Simulation summary

rev-vdW-DF2//r2SCAN+rVV10 run on amorphous MoO3 with 4.1 OH per nm² (a model of molybdenum's native oxide), carrying the product of Mo(MeCp)(CO)2(NO) → Mo(MeCp)(CO)(NO)* + CO, reaction Mo(MeCp)(CO)(NO)* + H2 → MoH(CO)(NO)* + MeCpH, simulation cell cross-section 1.46 nm² (remark: not checked against measurements; its electronic state is in doubt; one patch of a glass that a learned potential made; the precursor's own reaction is doubtful) finished: reaction energy (from the separated reactants to the separated products) = 1.60 eV, desorption energy of the gaseous product = 1.00 eV
RPBE//r2SCAN+rVV10 run on clean (111) surface of copper, reaction C4H3S* + H2O → thiophene + OH* at a full inhibitor layer of thiophene (bound by thiophene → C4H3S* + ½ H2; 4.7 per nm²), simulation cell cross-section 1.48 nm² (remark: r2SCAN+rVV10 missed its lab check on layers' densities and losses; the reference surface relaxed to a lower form; the surface rearranged as it relaxed) finished: reaction energy (from the separated reactants to the adsorbed products) = -0.62 eV, reaction energy (from the separated reactants to the separated products) = -1.23 eV, desorption energy of the gaseous product = -0.61 eV
optB88-vdW//r2SCAN+rVV10 run on Ru(0001) + (2×2)-O_hcp at θ = 1/4, reaction [C6H5N]* + Hf(NMe2)4 → NMe2* + [C6H5N]Hf(NMe2)3 (Hf(NMe2)4 = tetrakis(dimethylamido)hafnium) at a full inhibitor layer of aniline (bound by aniline → C6H6N* + ½ H2; 4.0 per nm²), less one molecule per cell,, simulation cell cross-section 1.76 nm² (remark: not checked against measurements) finished: reaction energy (from the separated reactants to the adsorbed products) = 0.82 eV
r2SCAN+rVV10 run on clean (110) surface of tungsten, reaction MoCl5 → MoCl4* + Cl* at a full inhibitor layer of pinacolborane (bound by HBpin → BC6H12O2* + ½ H2; 2.7 per nm²), simulation cell cross-section 1.48 nm² (remark: not checked against measurements; the inhibitors move aside, over an unknown barrier) finished: reaction energy (from the separated reactants to the adsorbed products) = -3.81 eV